| formula | space group | system | theory | remark | result |
|---|---|---|---|---|---|
| K2HSBr | P21/m | - | r2SCAN+D4 | - | mean atomic volume 27.9 Å^3/atom |
| monoclinic intermetallic Ta2Pd4Au3(100) surface | C2/m | slab thickness = 8.4 Å | PBEsol | - | surface energy per unit area 2.52 J/m^2 |
| orthorhombic magnesium cadmium zinc telluride (MgCdZnTe3) | Imm2 | (010) facet, slab thickness = 8.9 Å | PBEsol | - | ionization potential (IP) 5.44 eV |
| tetragonal ZrHfGe2As2 | P4mm | substitutional Si on the As site (SiAs) (5-fold site), substitution level 1/8 | SCAN+rVV10 | - | mean density of states in a window of roughly ±0.4 eV centred on EF 0.322 states/eV per atom |
| hexagonal tantalum nickel silicide (TaNiSi) | P-62m | neutral vacancy on the Ni sublattice (VNi), calculated in a cell of 27 atoms | PBEsol | - | mean density of states in a window of roughly ±0.4 eV centred on EF 0.627 states/eV per atom |
| W6CoNi3Al6 | P-6 | - | EAM (force field) | - | mean atomic volume 15.9 Å^3/atom |
| tetragonal Sr2Cs2AsSb | P4mm | neutral vacancy on the Cs sublattice (VCs) (14-fold site), calculated in a cell of 24 atoms | optB88-vdW | doubtful: the moment doesn't fit the electron count, so bands are partly filled on this k-mesh | net spin magnetic moment per cell 0.799 μB; highest spin moment of any atom 0.048 μB |
| Ga4Ge4TeS3 | Pm | - | r2SCAN+D3(BJ) | - | calculated Eg 0.65 eV |